Simulation summary

At the EAM (force field) level, Ni8Ta5 in R-3m, rhombohedral (remark: without LO-TO splitting) shows a highest phonon wavenumber at q = 0 (without LO–TO splitting) of 366 cm-1.

According to PET-OMat-S (machine-learned potential), Mg2ScPd in F-43m (remark: without LO-TO splitting) has a highest phonon wavenumber at q = 0 (without LO–TO splitting) of 281 cm-1.